Computed values

* WTa5N3 (space group No. 8), -3% biaxial strain parallel to (100): SCAN calculated band gap 0.00 eV